Simulation summary

- TiCo in Pm-3m, No. 221: optB88-vdW net magnetic moment μ 0.22 μB/atom
- Au2MnRhS4 in P2/c, No. 13, 2/2 superlattice: DFT-PBEsol net magnetic moment μ 0.26 μB/atom
- Ca2Eu2As2O in I4/mmm, 1 + 1 superlattice: PBEsol+U net magnetic moment μ 2.00 μB/atom
- Ni2Pd2Au in Pmmm, No. 47, 1/1 superlattice: MS-B86bl net magnetic moment μ 0.46 μB/atom